Computed values

compound & system & functional & remark & result \\
\hline
glassy HfO2 & reaction Hf-O + CH3OH → Hf-OCH3 + H-O of one molecule with one Hf-O bond, for one 2.2 Å Hf–O linkage taken as typical, its attacked Hf starting with 8 bonds to O and its outgoing O with 3 to Hf at 103° and 144° to the linkage, once the molecule has reacted & r2SCAN+rVV10 & a learned potential made the glass; other bonds change too; the attacked bond doesn't fully break & distance between the attacked Hf and the leaving O 2.37 Å; Hf···O separation of the attacked centre and the guest molecule's O 2.18 Å; separation of the migrating hydrogen from the molecule-derived oxygen 3.35 Å; internuclear distance r from the migrating H to the leaving-group O 0.98 Å \\
gas-phase reaction ZnCl(hmds) → ZnCl + hmds & hmds: bis(trimethylsilyl)amido & ωB97M(2)//PBE0-D3(BJ) & not checked against measurements & reaction enthalpy for bond cleavage at 298 K 394.4 kJ mol⁻¹ \\
aqueous conversion of [HfF(OH)2(H2O)4]⁺ (pentagonal bipyramidal, singlet) to [HfF(OH)2(H2O)3]⁺ (octahedral, singlet) & equation balanced using liquid H2O & LC-ωPBE-D3(BJ)/SMD//B3LYP-D4 with no outer waters & not checked against measurements & Gibbs energy change under standard-state conditions at 25 °C -17.6 kJ mol⁻¹ \\
H-terminated Ge(001)-(2×1) with a single Sn atom as the dimer partner of the first atom & reaction H* + H* → H2(g) (recombinative desorption) at neighbouring atoms of two dimers in one row (Ge-H and Ge-H), 2.56 nm² surface cell & rev-vdW-DF2//r2SCAN+rVV10 & r2SCAN+rVV10 missed its lab check on barriers & activation energy 1.36 eV; Ea,rev (from adsorbed products) 0.30 eV \\